At the r²SCAN level, a neutral Cu vacancy in Ba2CuHgS4 (P4/mmm, tetragonal) (32 atoms/cell) (remark: doubtful) shows a density of states within about 0.4 eV of the Fermi level of 0.180 states/eV per atom.
At the rev-vdW-DF2 level, TaSiC2 (R3m, rhombohedral) shows a density of states within about 0.4 eV of the Fermi level of 0.335 states/eV per atom.
At the LDA level, a substitutional Zn impurity at the Fe site (site 3 of 4) in Fe5Ni3 (C222, orthorhombic) (biaxially strained by +2% in the (001) plane ({110} in cubic notation), 20% replaced by zinc) shows a density of states within about 0.4 eV of the Fermi level of 1.016 states/eV per atom, a spin polarisation near the Fermi level of -45.75 %, a net spin moment of the cell of 11.44 μB and a largest spin moment on one atom of 2.520 μB.
According to r²SCAN, a neutral Ti-on-Hf antisite defect in HfTiC2 (R-3m, rhombohedral) (28 atoms/cell) has a density of states within about 0.4 eV of the Fermi level of 0.140 states/eV per atom.
According to revPBE, a neutral S vacancy (next to 3 W) in NbWS4 (P-6m2, hexagonal) (24 atoms/cell) has a density of states within about 0.4 eV of the Fermi level of 0.419 states/eV per atom.
According to GGA-PBEsol, orthorhombic TiNiSi has a density of states within about 0.4 eV of the Fermi level of 0.556 states/eV per atom.
At the GGA-PBE level, a substitutional N impurity at the O site (site 2 of 3) in RhIr3O8 (Cmmm, orthorhombic) (substituted fraction x = 1/16) shows a density of states within about 0.4 eV of the Fermi level of 0.454 states/eV per atom.
According to GGA-PBE, a substitutional W impurity at the Hf site in HfTi3Si4 (Pm, monoclinic) (substituted fraction x = 1/4) has a density of states within about 0.4 eV of the Fermi level of 0.426 states/eV per atom.
According to LDA, a substitutional As impurity at the Se site (site 2 of 5) in Ta2W2Se5Te3 (P3m1, trigonal) (substituted fraction x = 1/15) (remark: doubtful) has a density of states within about 0.4 eV of the Fermi level of 0.473 states/eV per atom.
At the r²SCAN level, a neutral In vacancy (site 1 of 3) in In3GaSb4 (R3m, rhombohedral) (32 atoms/cell) shows a density of states within about 0.4 eV of the Fermi level of 0.305 states/eV per atom.
According to LAK, HfNbSiGeO8 (I-4m2, tetragonal) has a density of states within about 0.4 eV of the Fermi level of 0.231 states/eV per atom.
According to LAK, a substitutional Sb impurity at the Si site in Ti3Co3GeSi2 (P-62m, hexagonal) (16.7% Sb doping) has a density of states within about 0.4 eV of the Fermi level of 0.646 states/eV per atom.
At the GGA-PBEsol level, a neutral Ta vacancy in HfTa2Ge6 (C222, orthorhombic) (36 atoms/cell) shows a density of states within about 0.4 eV of the Fermi level of 0.313 states/eV per atom.
According to LDA, Ca2MgPbGe2 (P-4m2, tetragonal) has a density of states within about 0.4 eV of the Fermi level of 0.407 states/eV per atom.
At the LDA level, Cs2NO8I (I-4m2, tetragonal) (remark: doubtful: the average over energy may be far from the value at the Fermi level itself, and can even change the other way) shows a density of states within about 0.4 eV of the Fermi level of 0.631 states/eV per atom.
At the GGA-PBE level, TaW (Pm-3m, cubic) shows a density of states within about 0.4 eV of the Fermi level of 0.717 states/eV per atom.